1. macedonite (PTO), neutral lead vacancy: r2SCAN with the RPA's correction RPA-corrected lead vacancy formation energy 4.68 eV